DFT results

CH3N(C)CHC* → CH3NC* + CHC* on Al/Co-terminated CoAl(110); harmonic transition-state theory on rev-vdW-DF2 (remark: this method missed its lab check on barriers; the program warned about an electronic state; a much lower path may exist); log10 of the rate constant of the forward reaction in s⁻¹ at 200 °C: -1.4; log10 of the rate constant of the forward reaction in s⁻¹ at 300 °C: 1.2; log10 of the rate constant of the forward reaction in s⁻¹ at 400 °C: 3.0
hexagonal Si3N4 in P63/m, β-Si3N4 type, pure shear stress on the (10-10) plane in the [-12-10] direction; r2SCAN meta-GGA (remark: this method missed its lab check); theoretical strength as a fraction of the shear modulus (τth/μ): 0.239
transformation of surface-bound Ta(NH)F5 into surface-bound Ta(HF)NF4 on the nitrogen-terminated (10-11) face of epsilon-TaN; r²SCAN+rVV10//rev-vdW-DF2 (remark: this method puts whole depositions too far uphill); reaction energy with each species adsorbed separately: 2.15 eV
oxygen vacancy (V_O) close to the interface between amorphous HfO2 and amorphous InGaZn4O7, z = 2.9 Å into a-InGaZn4O7 (z = 0 at interface 2), bonding neighbors: 1 Ga, 3 Zn; HSE06 hybrid DFT (remark: one site in one model; one charge is only metastable; the glass itself may hold the carrier; a lower structure may be missing; this method missed its lab check; includes rebonding); configuration coordinate displacement ΔQ for the +2/0 transition: 16.6 amu^½ Å
bare a-InGaZnO4, reacted Cl2 (split into Cl (on Zn) and Cl (on O and Zn)), 0.86 nm⁻² coverage; r²SCAN on r²SCAN+rVV10 geometries (remark: one small patch, and a learned potential made the glass; other products may be lower); ΔE_vac relative to the adsorbate-free surface: 0.24 eV
O-precovered Ru(0001) (0.25 ML, hcp sites, 2×2), Cl atom (bonded to Al; one of 2 alike) of intact adsorbed AlCl3, 0.99 nm⁻² coverage; r²SCAN on r²SCAN+rVV10 geometries; Bader effective charge of chlorine in the ground state: -0.80 e; QTAIM charge of Cl in the presence of the core hole, including the hole's charge: 0.00 e; core-hole-induced increase in the adsorbate's Bader electron count (overestimates CT): 0.26; range of initial-state Cl 2p3/2 core-level shifts among like atoms (max − min): 0.12 eV
gaseous MeCN⁺, doublet, cation of: acetonitrile; ωB97X-D3(BJ); Hirshfeld charge of the CH3 group: 0.51 e; Hirshfeld charge of the C atom with no attached H: 0.35 e; stockholder (Hirshfeld) charge on N: 0.14 e; sum of Hirshfeld atomic spin populations over the CH3 group: 0.15; spin population from Hirshfeld analysis on the carbon atom carrying no hydrogen: 0.24; Hirshfeld Nα − Nβ for the N atom: 0.61
thermal ALD of Rh on Rh(111) from RhCp(CO)2, then O3, then H2, doses: 10 Pa for 2 s then 100 Pa for 10 s then 100 Pa for 10 s, with 5 s purges; a mean-field microkinetic model on RPBE//rev-vdW-DF2 (worse than guessing on published processes) (remark: this model missed its lab check; the model has no sink for the precursor's carbon, so any that stays limits growth); T_min of the ALD window (scan range 50–400 °C): 125 °C
a-Al2O3 with a surface OH coverage of 7.2 per nm², reaction Mo(CO)6 → Mo(CO)5* + CO at a full inhibitor layer of butanoic acid (bound by nPrCOOH + OH* → C4H7O2* + H2O; 4.5 per nm²), at a gas pressure of 10 Pa, in a 1.11 nm² simulation cell; transition-state theory on HSE06-D3(BJ)//r²SCAN+rVV10 (remark: not checked against measurements; a surface atom is drawn up, over an unknown barrier; from a constrained structure, not a true saddle; one patch of a glass that a learned potential made; the final products' energy is unknown; the slab has a lower form; with estimated vibrations); log10 of the site-normalized net reaction rate in s⁻¹ at 150 °C, with competing channels neglected: -59.8; log10 of the site-normalized net reaction rate in s⁻¹ at 250 °C, with competing channels neglected: -48.5; log10 of the site-normalized net reaction rate in s⁻¹ at 350 °C, with competing channels neglected: -40.7
anatase (TiO2), iron substituting for titanium (FeTi), charge +1, spin 3/2, about D2d symmetry, nucleus: Ti with 6 O at 1.88 to 2.01 Å, 3.04 Å from the atom with the most spin, mean of 4 alike; r²SCAN on HSE06 geometries (remark: a lower, rearranged state exists); N↑ − N↓ in the atom's Voronoi cell: 0.004 electrons
H_S defect in a free-standing 2H-MoS2 monolayer; r²SCAN+rVV10 (remark: a lower bound, as the guest's own compounds aren't counted; not checked against measurements); formation energy of the neutral defect under Mo-rich conditions, with μ_H referenced to H2 gas: 1.22 eV; formation energy of the neutral defect under S-rich conditions, with μ_H referenced to H2 gas: 2.61 eV
bare monoclinic HfO2(001), C atom (in CH3; bonded to 3 H, and to Hf of the surface) of reacted AlMe3 (split into C2H6Al (on Hf and O) and CH3 (on Hf)), coverage 0.95 per nm²; r²SCAN+rVV10 (remark: the surface is metastable, as it has a lower form; other products may be lower); d_C-H: 1.10 Å; adsorbate–surface C–Hf bond length: 2.24 Å; height h above the top non-H atom of the adsorbate-free slab: 0.9 Å
silylation channel of the gas-phase SiH2Cl2 + SiHCl3 reaction leading to SiHCl2SiCl3 + H2; transition-state theory with Eckart tunneling on ωB97M-V//ωB97X-D3(BJ) (remark: not checked against measurements); log10 of the high-pressure-limit rate constant (cm³ molecule⁻¹ s⁻¹) at 100 °C: -53.2; log10 of the high-pressure-limit rate constant (cm³ molecule⁻¹ s⁻¹) at 200 °C: -45.0; log10 of the high-pressure-limit rate constant (cm³ molecule⁻¹ s⁻¹) at 300 °C: -39.7; log10 of the high-pressure-limit rate constant (cm³ molecule⁻¹ s⁻¹) at 400 °C: -35.8
a-InZnO (In:Zn = 2:1), In atom (bonded to 5 O; 3.12 Å from the defect) at interstitial H (charge -1; as a hydroxyl; nearest metals Zn at 2.6 Å, In at 2.7 Å, In at 2.8 Å, Zn at 2.9 Å and In at 3.1 Å); r2SCAN meta-GGA (remark: not checked against measurements; a learned potential made the glass; it may ionize in a larger cell; metals trap two of the electrons, and in HSE06 such forms are almost never as stable as charge +1; without the cell's charged background, about 0.2 eV higher per unit of positive charge; with the core hole its sign may differ); initial-state chemical shift of the In 1s binding energy from its mean in the defect-free film: 0.05 eV; initial-state In 1s core-level binding energy shift relative to the same atom in the defect-free structure: 0.13 eV
short-circuited Ru(0001)/Pca2_1-Hf0.5Zr0.5O2(111)/Ru(0001) heterostructure, 6 cation planes thick, ordered alloy, hcp Ru strained to fit the film, abrupt single-domain model, polarization counted from cubic fluorite, with 1/2 O removed for each outermost cation at its top interface, polarized toward the top interface; PBEsol on r²SCAN+rVV10 geometries (remark: the same calculation in HSE06 missed its lab check); n-type SBH (polarization away from the interface): 1.49 eV; electron Schottky barrier height with polarization pointing toward the interface: 1.35 eV; p-type SBH (polarization away from the interface): 2.53 eV; hole Schottky barrier height with polarization pointing toward the interface: 2.67 eV
periodic (100) heterostructure of rutile-structured TiO2 and HfO2, 1 and 1 cation planes in turn, stress-free, space group Cmm2; G0W0@PBEsol on r²SCAN+rVV10 geometries (remark: not checked against measurements); calculated band-gap energy: 4.68 eV
clean Mo(110) surface, reaction MoCp2H2 → C10H11Mo* + H* (by C-H scission; MoCp2H2 = bis(cyclopentadienyl)dihydridomolybdenum) at a full inhibitor layer of aniline (bound by aniline → C6H6N* + ½ H2; 2.6 per nm²), in-plane cell area 1.54 nm²; r²SCAN+rVV10 (remark: not checked against measurements; from a constrained structure, not a true saddle; the true top may be higher); energy of the transition state with respect to the separated reactants: 1.71 eV; reaction barrier from the adsorbed state: 2.48 eV; inhibitor-induced shift in transition-state energy (inhibited minus uninhibited surface, each at its best site): 4.81 eV
cubic Pd3In in Pm-3m, at the r2SCAN equilibrium geometry; LAK + Boltzmann transport with a constant mean free path (remark: not checked against measurements); [ρ(B) − ρ(0)]/ρ(0) (orbital, B ⊥ J, mean of three axes, Bλ = 100 T nm): 1.2 %; [ρ(B) − ρ(0)]/ρ(0) (orbital, B ⊥ J, mean of three axes, Bλ = 1000 T nm): 35 %; longitudinal orbital MR ratio [ρ(B) − ρ(0)]/ρ(0) at Bℓ = 100 T nm, three-axis mean: 0.57 %; longitudinal orbital MR ratio [ρ(B) − ρ(0)]/ρ(0) at Bℓ = 1000 T nm, three-axis mean: 12 %
aqueous equilibrium [Zn(C2H5O7P2)(H2O)4]⁻ ⇌ [Zn(C2H4O7P2)(H2O)3]²⁻ + H2O + H⁺, ligand, in any protonation state: 1-hydroxyethane-1,1-diphosphonate; r²SCAN-D4/SMD//B3LYP-D4 with no outer waters and a literature proton hydration energy (remark: the same calculation in ωB97M-V/SMD missed its lab check; the method's mean absolute error on like measurements is 4.0 log units); −log₁₀ Ka (T = 25 °C): 10.8
wurtzite AlN with Mg on 8.33% of the cation sites and Hf on 8.33% of the cation sites, stress-free, one quasi-random Al40Mg4Hf4N48 cell; r²SCAN+rVV10; mean in-plane Born effective charge of Al (plane normal to c): 2.56 e; mean Z*zz of Al (z ∥ c): 2.72 e; mean in-plane Born effective charge of Mg (plane normal to c): 1.83 e; mean Z*zz of Mg (z ∥ c): 2.05 e; mean in-plane Born effective charge of Hf (plane normal to c): 3.51 e; mean Z*zz of Hf (z ∥ c): 4.02 e
layered hexagonal (held flat) Al0.67Sc0.33N with Ga on 16.7% of the cation sites, clamped to the wurtzite phase's (0001) plane at +1% biaxial strain, one quasi-random Al24Sc16Ga8N48 cell; HSE06 on r²SCAN+rVV10 geometries (remark: not checked against measurements); ΔE vs. wurtzite film: 208.4 meV per formula unit
Au atom dissolved interstitially in amorphous Ti42C17N41, relaxed from the largest voids, site-averaged; PBEsol on r²SCAN geometries (remark: not checked against measurements; a learned potential made the glass); E_sol (ref. bulk Au): 1.08 eV
Rh atom dissolved interstitially in amorphous Si3N4, total cell charge +2, mean over cells of the lowest-energy site; r2SCAN meta-GGA (remark: this method missed its lab check; a learned potential made the glass; the guest binds to a flaw of the glass in some cells); separation of the rhodium atom from its closest neighbor: 2.01 Å
cubic SrTiO3, boron substituting for strontium (BSr), chemical potentials referenced to the elemental phases; rev-vdW-DF2 with HSE06 band edges (remark: not checked against measurements); ΔHf (EF = E_VBM + Eg/2): 2.57 eV; defect charge state q (EF at midgap): 1 e